crystal & case & theory & remark & result \\
\hline
hcp-Ru STGB (10$\bar{1}$1)[1$\bar{2}$10] with Sc solute & solute coverage of one atom per 0.66 nm² & RPBE & only its sign in r2SCAN was checked against measurements & Δ(2γ_int) per solute atom in the Rice-Wang model, solute at its most stable site on either fracture surface (negative = embrittling) -1.11 eV \\
Re at the Σ11 (332)[1-10] symmetric tilt grain boundary in bcc Mo & one solute atom per 0.93 nm² & DFT-r2SCAN & only its sign was checked against measurements & Δ(2γ_int) per solute atom in the Rice-Wang model, solute at its most stable site on either fracture surface (negative = embrittling) 0.41 eV; change in work of separation per unit area (solute at its most stable site on either fracture surface) 0.07 J m⁻² \\
Ir (fcc) sigma-3 (111)[1$\bar{1}$0] symmetric tilt grain boundary containing N & solute coverage of one atom per 0.77 nm² & RPBE & only its sign in r2SCAN was checked against measurements & Δ(2γ_int) per solute atom in the Rice-Wang model, solute at its most stable site on either fracture surface (negative = embrittling) -2.99 eV \\
Co at the Σ13 (510)[001] symmetric tilt grain boundary in fcc Cu & one solute atom per 0.98 nm² & DFT-PBEsol & only its sign in r2SCAN was checked against measurements & free-surface minus interface segregation energy per solute atom (Rice-Wang, negative = embrittling), with the solute at its as-cleaved surface site 0.25 eV \\
Al on the Si site at the Si-terminated CoSi$_{2}$(111)/Si-terminated 3C-SiC(111) coincidence interface & 1 solute per 1.10 nm², 9:13 surface unit cell match, twist angle 13.9°, SiC strain 1.5% and 1.5% & RPBE & the same calculation in r2SCAN missed its lab check; an idealized interface, with no sites tried inside the SiC & Rice-Wang ΔW$_{sep}$ per solute, solute retained on the cleaved CoSi$_{2}$ surface (< 0 embrittling) 0.25 eV \\
P replacing Ni at the (101) twin boundary in NiSi with the MnP structure & solute coverage of one atom per 1.01 nm² & RPBE & not checked against measurements; the fracture surfaces are metastable & free-surface minus interface segregation energy per solute atom (Rice-Wang, negative = embrittling), with the solute at its as-cleaved surface site -1.36 eV \\
S substituting for Co at the Σ9 (221)[1-10] symmetric tilt grain boundary in fluorite CoSi2 & one solute atom per 1.27 nm² & DFT-r2SCAN & not checked against measurements & free-surface minus interface segregation energy per solute atom (Rice-Wang, negative = embrittling), with the solute at its as-cleaved surface site -2.46 eV; ΔW$_{sep}$ per unit area, no solute redistribution after cleavage -0.31 J m⁻²; energy to transfer the solute from a substitutional site in bulk CoSi$_{2}$ to the free-surface site where cleavage leaves it -2.44 eV \\